Within rev-vdW-DF2, the reaction Ru(CH3)Cp(CO)2* → Ru(cyclo[CCHCHCHCH])(CH3)(CO)2* + H* on Ru(0001) (remark: this method puts whole depositions too far uphill) is found to have a ΔE_rxn (species adsorbed separately) of -1.48 eV.

Within RPBE//rev-vdW-DF2, *Ti(NH3)F3 → *Ti(NH3)F2 + *F on the N/Ti-terminated TiN(100) facet (remark: this method puts whole depositions too far uphill) is found to have a ΔE_rxn (species adsorbed separately) of 0.45 eV.